First-principles data

Within r2SCAN-D4//PBE0-D3(BJ), the gas-phase reaction MoOBr4 + H2 → Mo(O)HBr3 + HBr (remark: not checked against measurements) is found to have a molar enthalpy of reaction, Δ_rH_m, at 298 K of 57.3 kJ mol⁻¹.
An O atom (bonded to 3 In and 1 Ga; 2.72 Å from the defect) at an O vacancy (charge 0; the missing O was bonded to 2 In, 1 Ga and 1 Zn; nearest metals Ga at 1.6 Å, In at 1.8 Å, Zn at 2.3 Å, In at 2.7 Å and In at 3.5 Å) in amorphous In-Ga-Zn-O (In:Ga:Zn = 5:1:6) was studied in HSE06 on r2SCAN geometries (remark: such values missed their lab check; a learned potential made the glass; the sign means little, as η is near 1), where its electric quadrupole coupling constant C_Q of the O-17 nucleus equals 1.40 MHz.
Within r2SCAN+rVV10, a bilayer of α-In2Se3 (fourfold side down) on α-In2Se3 (fourfold side up) sliding from AcBbA BcCaB to AcBbA CaAbC stacking (at +1% biaxial strain, sites lettered from the bottom, anions in capitals) (remark: not checked against measurements; a layer's own planes slip at some shifts, so it may keep its form only by symmetry) is found to have an energy per unit length of a shear soliton (FK model) of 0.690 eV/nm, a Frenkel-Kontorova tensile soliton energy of 1.238 eV/nm and a tensile domain-wall width w from the Frenkel-Kontorova (FK) model of 6.43 nm.
Within rev-vdW-DF2, atomic O adsorbed on Ru(0001) precovered with 9.8 O per nm² (1.02 nm² cell) is found to have a closest O(ads)–Ru(surf) contact of 2.02 Å.